First-principles data

hydroxylated wurtzite ZnO(0001) with a bridging OH density of 5.6 × 10¹⁴ cm⁻², surface Zn atom (bonded to 3 O, and to Cl of the adsorbate; 1.4 Å below the adsorbate-free surface's top heavy atom) beside intact adsorbed MoO2Cl2, coverage 0.92 per nm²; r²SCAN ΔSCF on r²SCAN+rVV10 geometries (remark: its lab check passed, but had no case like this; the slab has an unscreened polarization field; partly dissociated, with a bond stretched by over 18%; the slab's own field lowers the top's lines by roughly 0.2 eV against the substrate's; its calibration, in a metal, may not carry over; a bond of the surface opens); Zn 2p3/2 binding energy (referenced to the vacuum level of the adsorbate-free surface, calibrated to one measured line) 1024.78 eV
bare a-InGaZnO$_4$ surface, surface Zn atom (bonded to 3 O, and to Xe of the adsorbate; 1.9 Å below the adsorbate-free surface's top heavy atom) beside reacted XeF2 (split into Xe (on Zn) and 2 × F (on Ga)), coverage 0.86 per nm²; r²SCAN ΔSCF on r²SCAN+rVV10 geometries (remark: its lab check passed, but had no case like this; one small patch, and a learned potential made the glass; its calibration, in a metal, may not carry over; other products may be lower); Zn 2p3/2 binding energy (referenced to the vacuum level of the adsorbate-free surface, calibrated to one measured line) 1027.74 eV
Si0.5Ge0.5(100)-(2×1), with one H on each dimer atom, Zn atom (in C2H5Zn; bonded to C, and to Ge of the surface) of reacted ZnEt2 (split into C2H5Zn (on Ge) and C2H5 (on Si)), coverage 0.82 per nm²; HSE06 ΔSCF on r²SCAN+rVV10 geometries (remark: its lab check passed, but had no case like this; one random arrangement of the alloy; its calibration, in a metal, may not carry over; other products may be lower); Zn 2p3/2 binding energy (referenced to the vacuum level of the adsorbate-free surface, calibrated to one measured line) 1027.24 eV
bare Cu(111), Zn atom (in CH3Zn; bonded to C, and to 3 Cu of the surface) of reacted ZnMe2 (split into CH3Zn (on Cu) and CH3 (on Cu)), coverage 1.14 per nm²; RPBE ΔSCF on r²SCAN+rVV10 geometries (remark: its lab check passed, but had no case like this; its calibration, in a metal, may not carry over; other products may be lower); Zn 2p3/2 binding energy (referenced to the Fermi level, calibrated to one measured line) 1021.29 eV
bare Si(100) p(2×2) surface with tilted dimers, Zn atom (in CH3Zn; bonded to C, and to Si of the surface) of reacted ZnMe2 (split into CH3Zn (on Si) and CH3 (on Si)), coverage 0.85 per nm²; HSE06 ΔSCF on r²SCAN+rVV10 geometries (remark: its lab check passed, but had no case like this; its calibration, in a metal, may not carry over; other products may be lower); Zn 2p3/2 binding energy (referenced to the vacuum level of the adsorbate-free surface, calibrated to one measured line) 1027.38 eV
gaseous diisopropylzinc (Zn(iPr)2), Zn atom (bonded to 2 C), isolated molecule; PBEsol ΔSCF on r²SCAN+rVV10 geometries (remark: its lab check passed, but lacked some of these elements; its calibration, in a metal, may not carry over); Zn 2p3/2 core ionization energy (vacuum-level reference, calibrated using one measured peak) 1028.18 eV
(0001)-oriented α-Al$_2$O$_3$ with its surface hydroxylated to 15.3 bridging OH per nm², Zn atom (bonded to 2 C, and to O of the surface) of intact adsorbed ZnEt2, coverage 0.73 per nm²; HSE06 ΔSCF on r²SCAN+rVV10 geometries (remark: its lab check passed, but had no case like this; its calibration, in a metal, may not carry over); Zn 2p3/2 binding energy (referenced to the vacuum level of the adsorbate-free surface, calibrated to one measured line) 1026.02 eV
Ir(111) surface with a 1/4 ML (2×2) oxygen overlayer in fcc hollow sites, Zn atom (in C2H5Zn; bonded to C, and to 3 Ir of the surface) of reacted ZnEt2 (split into C2H5Zn (on Ir) and C2H5 (on Ir)), coverage 0.98 per nm²; RPBE ΔSCF on r²SCAN+rVV10 geometries (remark: its lab check passed, but had no case like this; its calibration, in a metal, may not carry over; other products may be lower); Zn 2p3/2 binding energy (referenced to the Fermi level, calibrated to one measured line) 1020.93 eV